compound; symmetry; system; theory; remark; result; experiment
Cu3O; P-31m; -; DFT-HSE06; doubtful; calculated smallest direct gap 0.862 eV; -
Mg3Ca; Fm-3m, no. 225; -; DFT-r2SCAN; -; resistivity at 300 K 12.3 μΩ cm; -
Sc6Os3RuAu2; I4mm; -; DFT-r2SCAN; -; energy of formation -0.68 eV per atom; -
Hf2PtAl3; Cmmm; on the lattice of Ti2PtAl3; DFT-HSE06; -; calculated band gap 0.00 eV; -
InAl2Ga2PAs4; Cm, no. 8; -; DFT-HSE06; -; "density 4.529 g/cm³; mean distance to the nearest neighbour 2.444 Å; lattice constant a 13.43 Å; lattice constant b 4.044 Å; lattice constant c 9.920 Å; β of the conventional cell 119.6 °"; -
LiIrO2; R-3m, no. 166; -; DFT-HSE06; -; "elastic constant C13 67.87 GPa; elastic constant C33 159.2 GPa; elastic constant C44 16.96 GPa; Poisson's ratio (Hill average) 0.375"; -
PtPdCoNi3; R3m, no. 160; -; DFT-PBEsol; -; "density of states within about 0.4 eV of the Fermi level 1.499 states/eV per atom; spin polarisation near the Fermi level -64.64 %; shear modulus (Hill average) 87.28 GPa; Young's modulus (Hill average) 232.3 GPa; highest zone-centre vibration of the computed cell 408.5 cm⁻¹; largest spin moment on one atom 1.916 μB"; -
Li3Ag; Cmmm, no. 65; -; DFT (LDA); -; "density of states within about 0.2 eV of the Fermi level 0.376 states/eV per atom; mean Fermi velocity 7.260 10⁵ m/s"; -
Ta5NbN6; I4/mmm, no. 139; -; DFT-HSE06; -; energy of formation -0.71 eV per atom; -
Ca3Sr3As4P2; P-62m, no. 189; -; DFT-r2SCAN; -; energy of formation -1.26 eV per atom; -
L12 titanium trialuminide; Pm-3m, no. 221; [110] axis strained by +1%, remaining dimensions unchanged; HSE12s; -; calculated band gap 0.00 eV; unstrained TiAl3 (phase not stated): band gap = 0 eV (metallic, no gap)
wurtzite GeC; P63mc; -; PET-OMAD-S (machine-learned potential); -; volume 11.9 Å³ per atom; -
RuNi4Al5; P4/mmm, no. 123; -; MACE-MPA-0 (machine-learned potential); without LO-TO splitting; top optical phonon 354 cm⁻¹; -
Hf4PbGe; I422; -; DFT-PBEsol; -; volume 20.7 Å³ per atom; -
YMn2SiP; I4mm, no. 107; -; DFT-HSE06; -; "density of states within about 0.2 eV of the Fermi level 0.365 states/eV per atom; spin polarisation near the Fermi level -52.38 %; largest spin moment on one atom 3.799 μB"; -
Sc2IrPd; P4/mmm, no. 123; -; optB88-vdW; -; "density of states within about 0.2 eV of the Fermi level 0.546 states/eV per atom; mean Fermi velocity 5.005 10⁵ m/s"; -